Computed values

Compound; Space group; Method; ΔEf [eV per atom]
TiVMoRh; P4mm; DFT (r2SCAN); -0.42
Fr5AuPoO2; P4/mmm; r²SCAN+rVV10; -1.09
V3Cr3Mn2; Pmmm, no. 47; DFT (r2SCAN); -0.10
CaRu2Al10; Cmcm, no. 63; DFT (r2SCAN); -0.49
CaZnF4; Cmc21, no. 36; DFT (r2SCAN); -3.35
PbV4Se8; C2/m, no. 12; DFT (r2SCAN); -0.87
Pd2ZnIn2; P-3m1, no. 164; DFT (r2SCAN); -0.53
FrKI2; R-3m, no. 166; r²SCAN+rVV10; -1.68